Computed values

Formula & Symmetry & System & Theory & V/N [Å3/atom] \\
\hline
monoclinic HgCuO & P21/m & - & r²SCAN & 17.2 \\
Li5PS4Cl2 & Amm2 & - & PBEsol & 18.0 \\
rhombohedral MgLa2SiO6 & R-3 & -3.6% equibiaxial strain in (0001) & HSE06 & 10.4 \\
rhombohedral Hf4C3 & R-3m & - & PBEsol & 13.9 \\